compound  symmetry  case  functional  remark  result
cubic Ni3Si  Pm-3m  Ir atom occupying a Ni lattice site (IrNi), Δμi ≤ 0 and vacancy E_f ≥ 0 as the only bounds on the rich limits, no limits from other compounds  RPBE on r²SCAN geometries  not checked against measurements  Ir impurity formation energy in the Ni-rich limit, referenced to bulk Ir 0.33 eV; Ir impurity formation energy in the Si-rich limit, referenced to bulk Ir -0.24 eV
gaseous TaCl4(NSi2H6)  -  name: tetrachloro(disilylamido)tantalum  binary-encounter-Bethe (BEB) theory on G0W0 levels//ωB97X-D3(BJ)  not checked against measurements  Maxwellian-averaged ionization rate coefficient at an electron temperature of 2 eV 5.2e-16 m³/s; Maxwellian-averaged ionization rate coefficient at an electron temperature of 3 eV 5.2e-15 m³/s; Maxwellian-averaged ionization rate coefficient at an electron temperature of 5 eV 3.8e-14 m³/s; Maxwellian-averaged ionization rate coefficient at an electron temperature of 10 eV 2e-13 m³/s
amorphous phase of In-Ga-Zn-O with 3:2:1 cation stoichiometry  -  Ga atom (bonded to 5 O at 1.82 to 2.07 Å), melt-quench model no. 8, without defects  r²SCAN with semicore states  such values missed their lab check; a learned potential made the glass  ⁷¹Ga quadrupole coupling C_Q (eQV_zz/h) -18.8 MHz
reaction of H3PO4 with Sn(OH)3–OSn(OH)3 (model compound for SnO2) that cleaves the Sn–O linkage in aqueous solution  -  1 supplementary explicit water, [etchant] 1 mol/L, the new group coordinating to the metal as the first step  ωB97M-V/C-PCM//B3LYP-D4  this method missed its lab check; rough, as its top isn't a saddle; the metal has fewer neighbors than in many solids, so may react far more easily than its film; the metal may hold too few waters; ωB97M-V's barriers on metals are below measured ones; forms with a further bridge, which can be much lower, were left out  overall free-energy barrier ΔG‡ (25 °C, largest climb from the reactants or any earlier minimum, even an off-pathway one) 71.0 kJ mol⁻¹; log10 of the per-bond transition state theory rate in s⁻¹ at 25 °C in 1 M etchant 0.4
isolated Co atom dissolved in a-SiOC (9% C, no H)  -  for q = 0, averaged over cells with only the lowest-energy site of each counted  PBEsol on r²SCAN geometries  not checked against measurements; the glass is a bond-switching model; an electronic state is unsure; this method may prefer other sites  solution energy with respect to elemental bulk Co 3.05 eV; solution energy (atomic Co reference) -2.77 eV
interstitial O near the interface of Al2SiO5 on GaN(0001)  -  0.0 Å into the amorphous Al2SiO5 from interface 2, the N face, (000-1), of GaN against Al2SiO5, bonded to 1 Al + 3 Ga at charge +2, bonded to 1 Ga + 2 Si at charge -2  HISS  one site in one model; its depth differs with its charge; the same calculation in HSE06 missed its lab check  effective correlation energy U_eff at charge state 0 2.79 eV
free-standing rutile (P42/mnm) TiO2(110) slab with 6 cation layers  -  2×1, bare, 1 Zr for Ti per cell (38 Å²), dopants in the topmost cation layer  PBEsol on r²SCAN+rVV10 geometries  not checked against measurements  solution energy (taking up monoclinic ZrO2 and giving off rutile TiO2) 0.703 eV per Zr; change in vacuum-level offset upon doping (face nearer the dopants minus far face) -0.32 eV
amorphous Ni36Al24N40 (a-Ni36Al24N40)  -  rapidly quenched liquid, ferromagnetic starting configuration, no atomic motion  PBEsol + Kubo-Greenwood  this method missed its lab check on glasses; the true value may be far higher, owing to localization; functionals differ widely on it; some light atoms bonded to each other; its elements have begun to separate, so it may depend on the cell's size; not fully relaxed; a learned potential made the glass  residual resistivity of the parallel spin channel taken alone 960 μΩ-cm; spin-down residual resistivity, down being antiparallel to the initial moments 950 μΩ-cm
a-HfO2 functionalized with OH at 6.7 groups/nm²  -  Cl atom (bonded to Sn, and to Hf of the surface) of intact adsorbed SnCl4, adsorbed at an areal density of 0.84/nm²  HSE06 ΔSCF on r²SCAN+rVV10 geometries  its lab check passed, but had no case like this; one small patch, and a learned potential made the glass  Cl 2p3/2 core-level binding energy (CLBE, from the surface's pre-adsorption vacuum level, aligned to one measured peak) 203.23 eV
the aqueous equilibrium [Rh(H2O)6]³⁺ + C3H2O4²⁻ ⇌ [Rh(C3H2O4)(H2O)4]⁺ + 2 H2O  -  ligand, in any protonation state: malonate  DLPNO-CCSD(T)/CBS//B3LYP-D4 plus ωB97M-V/SMD solvation with no outer waters  the same calculation in ωB97M-V/SMD missed its lab check; the method's mean absolute error on like measurements is 9.5 log units  log K for binding at 25 °C 32.9
sinoite (Si2N2O)  -  interstitial Pd (Pd_i) diffusion, path: the lowest for long-range travel along one line, charge +1  r2SCAN  a rival form or path lies close; not checked against measurements  migration volume (positive if pressure raises the barrier) 5.5 Å3
GaN  -  F–F complex (FN–FN), charge +1, spin 1/2, about C1 symmetry, nucleus: Ga with 1 F at 1.88 Å, 2 N at 1.92 to 1.93 Å and 1 Ga at 2.51 Å, 3.19 Å from the atom with the most spin  PBEsol on HSE06 geometries  this charge is never the stable one; the isotropic part lacks core polarization  A_iso(⁶⁹Ga) 1005 MHz; axial hyperfine coupling constant b of ⁶⁹Ga (with A∥ = a + 2b) 40.5 MHz
Ni(CH2CHCH2)2(g) + 2 Si2H6(g) → NiSi2(s) + 2 SiH3CH2CHCH2(g) + 3 H2(g)  -  -  ωB97M-V with measured sublimation enthalpies and rev-vdW-DF2's formation energy of the solid  this method missed its lab check  298 K reaction enthalpy -3.70 eV
amorphous In-Ga-O with In:Ga = 1:5  -  O atom (bonded to 3 Ga; 2.56 Å from the defect) at an O vacancy holding one H (charge -1; as H on metal; the missing O was bonded to 3 Ga; nearest metals Ga at 1.8 Å, Ga at 1.8 Å, Ga at 2.0 Å, Ga at 3.3 Å and Ga at 3.6 Å)  r2SCAN  such values missed their lab check; a learned potential made the glass; metals trap two of the electrons, and in HSE06 such forms are almost never as stable as charge +1  nuclear quadrupole coupling constant C_Q of ¹⁷O 5.71 MHz; EFG asymmetry parameter η 0.28
Si(100)-(2×1), with one H on each dimer atom  -  etch step (*Si)2SiI2 + I(g) → (*Si)SiI3 + *Si• (I• breaking the Si-Si back bond; once the site has reacted with 1 HI), 1.18 nm² cell  HSE06-D3(BJ)//r²SCAN+rVV10 with a ωB97M-V cluster correction  not checked against measurements; without the halogen atom's spin-orbit coupling  energy of adsorption before the reaction step (negative if bound) -0.46 eV
freestanding corundum-type Ga2O3 (α phase, R-3c) nanosheet with (10-10) faces and a thickness of 10 cation layers  -  indexed in a 5.0 × 5.0 × 13.4 Å basis, double-sided H2O adsorption, 7 per side per 67 Å² cell  LDA on r²SCAN+rVV10 geometries  not checked against measurements  relative energy with respect to bulk β (C2/m) and isolated H2O molecules at 0 K -223.8 meV per cation; parent-phase energy relative to β (C2/m) -6.1 meV per cation
SiH2I2 adsorbed on Si0.5Ge0.5(100)-(2×1), with one Cl on each dimer atom  -  coverage 0.82 per nm², reacted: split into SiH2ClI (with Cl from the surface, unbound) and I (on Ge), 1 I-Si bond opened  RPBE-D3//r²SCAN+rVV10  not checked against measurements; one random arrangement of the alloy; other products may be lower  reactive adsorption energy E_ads vs. gas-phase adsorbate (more negative = stronger binding) -0.66 eV
interstitial H near the interface of HfO2 on Ge(001)  -  0.5 Å into the Ge from interface 2, the lower (001) face of Ge against HfO2, bonded to 1 O at charge +1, bonded to 1 O at charge -1  TASK  one site in one model; the H stays a proton, with its electrons on the stack's own atoms; its depth differs with its charge; the same calculation in HSE06 missed its lab check  thermodynamic charge-state transition energy (+1/-1) from the top of the germanium valence band 0.66 eV
cubic ZrN  Fm-3m  Br trapped at a vacancy of Zr  PBEsol on rescaled r²SCAN geometries  not checked against measurements; the small cell strains the interstitial, raising its energy  log10 of the vacancy concentration per host atom required to trap 50% of the Br at 100 °C -64.9; log10 of the vacancy concentration per host atom required to trap 50% of the Br at 400 °C -36.2; log10 of the vacancy concentration per host atom required to trap 50% of the Br at 800 °C -22.9
O vacancy with added H near the interface of SiO2 on the polar faces of GaN  -  amorphous SiO2 on GaN(0001) (Ga face), interface no. 1, 1.2 Å from the interface into the SiO2  r2SCAN  one site in one model; a metastable level in HSE06; includes a wider rearrangement of the stack; the same calculation in HSE06 missed its lab check  thermodynamic charge transition level ε(0/-1) referenced to the GaN valence band maximum 2.14 eV
cubic BAs  F-43m  Sb atom occupying a B lattice site (SbB), charge state q = 0  HSE06 (partly with r²SCAN force constants) + T-matrix  not checked against measurements; rough, as its electronic state depends on the k-points; rough, as an atom is too loosely held to be harmonic; the force constants are rough  lowest resonant phonon-scattering frequency, sharp or broad, from the scattering phase shifts 1.2 THz
diffusion of the N self-interstitial along the Σ13 (510)[001] symmetric tilt grain boundary in rock-salt TiN  -  -  r2SCAN  not checked against measurements; may depend on the cell's width  barrier height for diffusive migration along [1-50] 4.30 eV; lowest-direction migration energy relative to bulk 0.46 eV; migration barrier in the easiest direction minus the bulk's, plus the segregation energy -4.42 eV
formation of surface-bound Mo(N(CH3)2)2 and N(CH3)2 fragments from adsorbed Mo(N(CH3)2)3 on the (110) face of Mo5Si3 terminated by Si atoms  -  -  RPBE//rev-vdW-DF2  this method puts whole depositions too far uphill  ΔEr (each adsorbed species calculated separately) -1.48 eV
hydroxylated α-Al2O3(0001) with 15.3 bridging OH per nm²  -  reaction O-H* + O-Zn(OH)* → (O)2Zn* + H2O (condensation; following O-H* + ZnMe2 → O-ZnMe* + CH4 and then O-ZnMe* + H2O → O-Zn(OH)* + CH4; the grafted Zn is bonded to one O and two OH of the surface), cell area 1.37 nm²  RPBE//r²SCAN+rVV10  not checked against measurements  activation energy Ea 1.21 eV; transition-state energy relative to the adsorbed products 0.11 eV
Au  Fm-3m  C migration by the interstitial mechanism, path: the lowest for long-range travel  r2SCAN  -  activation barrier for hopping 0.54 eV
bare Ta(110)  -  Cl atom (in BCl2; bonded to B, and to 3 Ta of the surface) of the adsorbed product of the step BCl3 → BCl2* + Cl*, coverage 0.81 per nm²  RPBE ΔSCF on r²SCAN+rVV10 geometries  its lab check passed, but had no case like this; the product may have lower forms  BE(Cl 2p3/2) relative to the Fermi edge with single-line experimental calibration 200.20 eV
clean AlAs(001)-c(4×4)β  -  reaction As4(g) → As4* (adsorption of a growth species), cell area 1.28 nm²  r²SCAN+rVV10  its k-points omit Γ, so the gap may be too wide  energy of the highest occupied slab level before adsorption, vacuum-referenced -5.33 eV; slab LUMO energy before adsorption, vacuum-referenced -4.16 eV; highest occupied level of the slab with the molecule adsorbed, relative to vacuum -5.31 eV; LUMO of the slab with the adsorbed molecule vs. vacuum -4.15 eV
(111) face of Ge with one Ge–H bond per top-layer atom  -  ordered monolayer of the alkene C10H20 (Ge-H* + R-CH=CH2 → Ge-CH2CH2R*, R = octyl)  r²SCAN+rVV10 on rev-vdW-DF2 geometries  not checked against measurements; a small difference, which magnifies errors  differential reaction energy per molecule from 3.61 to 4.81 molecules/nm² (negative = favorable) -2.2 eV
initially bare cubic TaN(100), then modified (added O: 5.2 per nm²)  -  recoil ejection of O from the surface, outermost surface O, 2-fold coordinated to Ta, kicked straight out along the normal, lateral cell area 0.77 nm², 0 K  RPBE on r²SCAN geometries  not checked against measurements  energy cost of removing a neutral oxygen atom with all atomic positions fixed 7.58 eV
amorphous phase of In-Ga-Zn-O with 1:3:2 cation stoichiometry  -  O atom (neighbours Ga at 1.92 Å (which has 4 O), Ga at 1.94 Å (4 O), Zn at 2.01 Å (3 O), Zn at 2.07 Å (4 O); 3.51 Å from the defect) at an O vacancy holding one H (charge +1; as H on metal; the missing O was bonded to 1 Ga and 3 Zn; nearest metals Zn at 1.9 Å, Zn at 1.9 Å, Ga at 2.4 Å, Zn at 3.0 Å and Ga at 3.4 Å)  HSE06 on r²SCAN geometries  such values missed their lab check; a learned potential made the glass  nuclear quadrupole coupling constant C_Q of ¹⁷O 2.71 MHz; EFG asymmetry parameter η 0.67
breaking of the Ge-O bond in a cluster model of GeO2, Ge(OH)3-OGe(OH)3, on reaction with F⁻ in the aqueous phase  -  microsolvated by 2 extra waters, 1 mol/L etchant, associative route  r²SCAN-D4/SMD//B3LYP-D4  this method missed its lab check; the change with temperature is unreliable  log10 of the per-bond transition state theory rate in s⁻¹ at 80 °C in 1 M etchant 5.0
Al(C2H5)2(acac) adsorbed on Al/Cu-terminated η2-CuAl(001) (axes b < c < a)  -  acac: acetylacetonate  r²SCAN+rVV10//rev-vdW-DF2  the same calculation in rev-vdW-DF2 missed its lab check  adsorbate binding energy (negative = attractive) -2.44 eV; reaction energy to form it from solid aluminum and gaseous CH4, H2O and H2 4.70 eV